Simulation summary

OH-terminated amorphous HfO2 (6.7 OH nm⁻²), tetrakis(dimethylamido)molybdenum adsorbed, cell footprint 1.19 nm² by transition-state theory on HSE06-D3(BJ)//r2SCAN+rVV10 (remark: not checked against measurements; a structure isn't fully relaxed; one patch of a glass that a learned potential made) => Arrhenius activation energy of molecular desorption at 250 °C 1.26 eV, log10 k_des (k_des in s⁻¹) for desorption of the intact molecule at 150 °C 8.4, log10 k_des (k_des in s⁻¹) for desorption of the intact molecule at 250 °C 11.2